Within r2SCAN meta-GGA, a neutral Mg vacancy (V_Mg) in tetragonal Ga2MgN4Si in I-42m, tetragonal (under magnesium-rich conditions) is found to have an E_form of 6.57 eV. Within r2SCAN meta-GGA, a neutral O vacancy (V_O) in orthorhombic silica in Ibam, orthorhombic (8j site at (0.08, 0.29, 0), O-rich conditions) is found to have an E_form of 5.61 eV. Within r2SCAN meta-GGA, a neutral single vacancy (V_Cu) in fcc copper (under copper-rich conditions) is found to have an E_form of 1.16 eV. In the lab, Cu (Fm-3m) shows a vacancy formation energy of 1.29 eV (monovacancy). A neutral Sc vacancy in Sc6P3Se2S in C2/m (site 4i at 0.16 0 0.1, Sc-rich) was studied in r2SCAN meta-GGA, where its E_form equals 2.67 eV.